Computed values

Co5Ir (P-62m); r²SCAN; average DOS within approximately ±0.4 eV of the Fermi level 0.814 states/eV per atom; degree of spin polarisation around EF -63.36 %; maximum site-projected spin moment 1.933 Bohr magnetons